glassy phosphosilicate network of composition Si$_{32}$P$_4$O$_{74}$ with 0.125 P atoms per Si, reaction P-O + H2 → P-H + H-O of one molecule with one P-O bond, at one 1.55 Å bond picked as typical, with the attacked P bonded to 4 O, and the leaving O to 1 P and 1 Si at an angle of 145° to the bond, in the product by r2SCAN+rVV10 (remark: the glass is a bond-switching model) → Bader charge of the attacked P 3.46 e, Bader charge of the leaving O -1.45 e, Bader charge of the molecule's attacking H -0.47 e, Bader charge of the transferred H 0.66 e
low-density a-InGaZnO$_4$ (ρ = 5.53 g/cm³), Zn atom (bonded to 4 O; 3.39 Å from the defect) at interstitial H (charge -1; as H on metal; nearest metals Ga at 1.5 Å, Ga at 2.5 Å, Ga at 2.6 Å, Zn at 3.2 Å and Ga at 3.4 Å) by HSE06 on r2SCAN geometries (remark: such values missed their lab check; a learned potential made the glass; usually not the lowest form at this charge; includes a lasting rearrangement of the glass; the sign means little, as η is near 1) → quadrupole coupling C_Q of ⁶⁷Zn 19.7 MHz
(111) surface of silicon with one H atop every top-layer Si atom, etch step (*Si)SiF3 + HCl(g) → *SiH + SiClF3(g) (HCl breaking the last Si-Si back bond; once the site has reacted with 2 HF), 1.15 nm² cell by transition-state theory on RPBE//r2SCAN+rVV10 (remark: r2SCAN+rVV10 missed its lab check on barriers; a higher saddle may lie on the way; other bonds change too) → log10 of the rate of crossing the barrier in s⁻¹ (from the gas at 1 Torr, per free site, 25 °C) -31.0, log10 of the rate of crossing the barrier in s⁻¹ (from the gas at 1 Torr, per free site, 250 °C) -16.3, log10 of the rate of crossing the barrier in s⁻¹ (from the gas at 1 Torr, per free site, 600 °C) -8.3
interstitial Zn in amorphous MgAl$_2$O$_4$, mean over cells' lowest sites by HSE06 on r2SCAN geometries (remark: not checked against measurements; a learned potential made the glass) → transition level above valence band (+2/0) 3.73 eV
AbA–CbC bilayer heterostructure with WSe$_2$ beneath H-MoSTe (atomic planes Te, Mo, S from the top down), sites lettered from the bottom, anions in capitals, strained to a common lattice by RPA@PBEsol on r2SCAN+rVV10 geometries (remark: not checked against measurements; sensitive to the layer spacing, which this method didn't relax) → energy relative to AbA BaB stacking 10.74 meV per unit cell
bare Cu(111) surface, reaction CoCp2 → C10H9Co* + H* (by C-H scission; CoCp2 = bis(cyclopentadienyl)cobalt) at a full inhibitor layer of acetylacetone (enol) (bound by Hacac → C5H7O2* + ½ H2; 2.7 per nm²), less one molecule per cell,, 1.48 nm² cell by r2SCAN+rVV10 (remark: the inhibitors move aside, over an unknown barrier) → Bader charge of the reacting Cu atom at the transition state 0.18 e, Bader charge of the reacting C atom at the transition state -0.22 e, Bader charge of the reacting H atom at the transition state -0.08 e
Al in place of one Ni atom in the top plane of the ferromagnetic Ni(111) surface by rev-vdW-DF2 → height of Al above the clean surface's top atoms 0.14 Å, displacement of Al from the lattice site 0.14 Å, distance from Al to the nearest Ni 2.48 Å, Bader charge of Al 1.57 e, change in the slab's magnetic moment -2.1 μB, largest displacement of a host atom 0.01 Å
monoclinic hafnium oxide in P2$_1$/c, Hf-site Si adjacent to an interstitial H atom, charge 0, spin 1/2, about C1 symmetry, nucleus: Si with 3 O at 1.64 to 1.67 Å, part of the defect and with the most spin by DD-PBE0 on HSE06 geometries (remark: this charge is never the stable one) → net spin on the atom (in its Voronoi cell) 0.379 electrons
gas-phase fragmentation [ZrCl$_4$(CO)]⁺ → [ZrCl$_4$]⁺ + CO by ωB97M-V//ωB97X-D3(BJ) (remark: not checked against measurements) → dissociation energy at 0 K 0.94 eV
dipolar dissociation (DD) channel e⁻ + SiH$_3$(SH) → H⁻ + [SiH$_2$(SH)]⁺ + e⁻ (gas phase) by PBE0-D3(BJ)//ωB97X-D3(BJ) (remark: not checked against measurements) → thermochemical threshold energy at 0 K 10.43 eV
the reaction MoOI3* → MoOI2* + I* on Si-terminated hexagonal MoSi2(10-11) by harmonic transition-state theory on r2SCAN+rVV10//rev-vdW-DF2 (remark: the same calculation in rev-vdW-DF2 missed its lab check on barriers; the surface itself rearranges) → log10 of the forward rate constant in s⁻¹ (200 °C) 12.1, log10 of the forward rate constant in s⁻¹ (300 °C) 12.1, log10 of the forward rate constant in s⁻¹ (400 °C) 12.2, log10 of the backward rate constant in s⁻¹ (300 °C, per site at unit coverages) 4.3
In-Ga-Zn oxide (amorphous, 3:2:1 metal atomic ratio), O atom (bonded to 1 In and 2 Ga; 3.74 Å from the defect) at interstitial H (charge +1; as a hydroxyl; nearest metals Ga at 2.4 Å, Zn at 2.5 Å, Ga at 3.1 Å, In at 3.2 Å and Zn at 3.7 Å) by r2SCAN (remark: not checked against measurements; a learned potential made the glass; without the cell's charged background, about 0.2 eV higher per unit of positive charge; with the core hole its sign may differ) → initial-state O 1s binding-energy shift (relative to its element's mean in the defect-free film) 0.30 eV, initial-state O 1s binding-energy shift (relative to the same atom without the defect) 0.31 eV